Calculated properties

Calculations on Y3Pt4Si4 (Immm) with DFT (r2SCAN) yield a nearest neighbours (Pt–Si) of 2.46 Å and a nearest neighbours (Y–Si) of 2.93 Å.
With r2SCAN+U, we obtain for Rb₄BaPu₃O₁₂ (R3̄) a nearest neighbours (Pu–O) of 1.88 Å, a nearest neighbours (Ba–O) of 2.54 Å and a nearest neighbours (Rb–O) of 3.09 Å.
With DFT (r2SCAN), we obtain for Sr3AcRhO6 (R-3c) a nearest neighbours (Rh–O) of 2.11 Å, a nearest neighbours (Ac–O) of 2.48 Å and a nearest neighbours (Sr–O) of 2.60 Å.
Calculations on CdZrBr₆ (P3̄1c) with r2SCAN+rVV10 yield a nearest neighbours (Zr–Br) of 2.64 Å and a nearest neighbours (Cd–Br) of 2.77 Å.
Calculations on Ir₆Zn₅Ga (Immm) with DFT (r2SCAN) yield a nearest neighbours (Ir–Ga) of 2.58 Å and a nearest neighbours (Ir–Zn) of 2.59 Å.
With r2SCAN+rVV10, we obtain for K₃Sc₃UTe₈ (R3̄m) a nearest neighbours (Sc–Te) of 2.94 Å, a nearest neighbours (U–Te) of 3.07 Å and a nearest neighbours (K–Te) of 3.47 Å.
With r2SCAN+rVV10, we obtain for BSeF (R3m) a nearest neighbours (B–F) of 1.34 Å and a nearest neighbours (B–Se) of 2.10 Å.
With DFT (r2SCAN), we obtain for Na₃Np₂ZrS₆ (C2/m) a nearest neighbours (Zr–S) of 2.62 Å, a nearest neighbours (Np–S) of 2.79 Å and a nearest neighbours (Na–S) of 2.85 Å.